Calculated properties

crystal; space group; system; method; remark; electron effective mass [mₑ]
LaTaN2O; Pmc21; -; vdW-DF3-opt2; -; 0.45
Au3NbSe3Te; #160; -; MGGAC; doubtful; 1.37
Sr4PBiO; #107; -; mBJ; -; 0.31
CsCuSe; #63; -; r2SCAN+D4; -; 0.37
In2AlGaSe4; #1; -; DFT (PBEsol); -; 0.18
As3PTe6; #8; -; r2SCAN+D3(BJ); -; 0.23
Ag2SnSTe2; #36; -; HISS; -; 0.13
LiCd2InTeSe3; #8; -; r2SCAN meta-GGA; -; 0.16
ordered WS1.5Te0.5; #44; -; r2SCAN+rVV10; -; 0.41
CsYCdBr6; #149; -; HSE06 hybrid DFT; -; 0.61
Al3NP2; P63mc; -; BLYP; doubtful: the gap is so narrow that the bands may be inverted; 0.17
KSbSe2; #15; -; DFT (PBEsol); -; 0.39
ordered InP0.8Sb0.2; #8; -; r2SCAN meta-GGA; -; 0.05
CsAuMnTe2; #67; -; r2SCAN+rVV10; "not the ground state; doubtful"; 0.81
Sr2ScPO6; #225; -; TASK; -; 1.17
TaNb2Te6H3; #8; -; r2SCAN+D3(BJ); doubtful; 0.45
Ca2SCl2; #164; -; r2SCAN+rVV10; -; 0.65
CaMgSF2; P4mm; -; mTASK; -; 0.61
Cd5MgSTe5; P3m1; -; TM; -; 0.13
SrZn2P2; #164; at 12 GPa; DFT (PBEsol); doubtful; 0.33
Hf2ZrS4Se2; #8; -; rev-vdW-DF2; doubtful; 0.56
RbAlBr5Cl; #1; -; vdW-DF3-opt1; doubtful; 1.23
Ba2MgO3; #71; -; r2SCAN meta-GGA; -; 0.52
SrMgAsH; #156; -; MGGAC; -; 0.39